Calculated properties

With transition-state theory on r²SCAN+rVV10, we obtain for the reaction O-H* + Ru(EtCp)2 → O-Ru(EtCp)* + EtCpH (Ru(EtCp)2 = bis(ethylcyclopentadienyl)ruthenium) at a full inhibitor layer of 1,2,4-triazole (bound by triazole + OH* → C2H2N3* + H2O; 3.4 per nm²), less one molecule per cell, on a-SiO2 (4.1 OH/nm²) (1.45 nm² supercell, gas pressure 10 Pa) (remark: not checked against measurements; one patch of a glass that a learned potential made; the slab has a lower form; with estimated vibrations) a log10 k_des (k_des in s⁻¹) for the gaseous product at 250 °C of 9.3.